First-principles data

With HISS+SOC, we obtain for tetragonal Mo2PtNi (I4/mmm) a density of states N(E) averaged over approximately EF ± 0.2 eV of 0.662 states/eV per atom and a ⟨vF⟩ of 3.720 10⁵ m/s.

With MS-PBEl, we obtain for cubic AlTe (Fm-3m) (+1.5% strain along [001], no Poisson relaxation) a density of states N(E) averaged over approximately EF ± 0.2 eV of 0.433 states/eV per atom, a ⟨vF⟩ of 10.03 10⁵ m/s, an E_strain of 1.682 meV atom⁻¹ and a stress along the uniaxial loading direction (positive for tension) of 1.507 GPa.

With PBEsol, we obtain for tetragonal Ta3Ru (P4/mmm) a density of states N(E) averaged over approximately EF ± 0.2 eV of 0.440 states/eV per atom, a ⟨vF⟩ of 5.531 10⁵ m/s, a VRH shear modulus G of 97.02 GPa, a Hill-averaged Young's modulus of 257.1 GPa, a c11 of 355.9 GPa and a c12 of 217.5 GPa.

Calculations on NbZn6Sn (P4/mmm) with HSEsol+SOC yield a density of states N(E) averaged over approximately EF ± 0.2 eV of 0.321 states/eV per atom.

Calculations on rhombohedral InAl4N2As3 (R3m) with TASK yield a density of states N(E) averaged over approximately EF ± 0.2 eV of 0.059 states/eV per atom.

With HSE06, we obtain for orthorhombic MgAsTe (Pmn21) a density of states N(E) averaged over approximately EF ± 0.2 eV of 0.325 states/eV per atom.

With PBEsol+D3(BJ), we obtain for Au2P2Se3S (P1) a density of states N(E) averaged over approximately EF ± 0.2 eV of 0.153 states/eV per atom.

With PBEsol, we obtain for trigonal LaHfPd2Ga2 (P-3m1) a density of states N(E) averaged over approximately EF ± 0.2 eV of 0.842 states/eV per atom, a direction-averaged Drude plasma frequency of 3.846 eV, an intraband plasma frequency ωp (E ∥ ab) of 4.052 eV, a Drude plasma energy ħω_p along the c axis of 3.398 eV, an orientation-averaged ρλ product of 13.95 10⁻¹⁶ Ω m² and a bulk resistivity × MFP, basal plane of 13.96 10⁻¹⁶ Ω m².